sodium bis(oxalate)borate (Cmcm, orthorhombic) | HSE06 hybrid DFT | calculated bandgap energy: 5.4 eV
Fe(BF4)F (C2/c) | HSE06 hybrid DFT | calculated bandgap energy: 4.7 eV
YSeCl (Pmmn, orthorhombic) | r2SCAN+rVV10 | calculated bandgap energy: 2.7 eV
MgGa2Br2Cl6 (P-3) | r2SCAN+rVV10 | calculated bandgap energy: 3.8 eV
ScAg2Au (Pmmn) | r2SCAN meta-GGA | calculated bandgap energy: 0.0 eV
C10H8Br2CdCl2N2 (P21/c) | HSE06 hybrid DFT | calculated bandgap energy: 4.2 eV
C12H13ClN2O3 (P2_1, monoclinic) | HSE06 hybrid DFT | calculated bandgap energy: 4.3 eV
Mn3GeBr8 (R-3m, rhombohedral) | HSE06 hybrid DFT | calculated bandgap energy: 3.8 eV
PtPd2 (P-3m1, trigonal) | HSE06 hybrid DFT | calculated bandgap energy: 0.0 eV
ThPdP2 (I-4m2) | HSE06 hybrid DFT | calculated bandgap energy: 0.0 eV
C4H8N2O2 (Pbca, orthorhombic) | HSE06 hybrid DFT | calculated bandgap energy: 6.0 eV
Sc2CPo (P6_3/mmc, hexagonal) | HSE06 hybrid DFT | calculated bandgap energy: 0.0 eV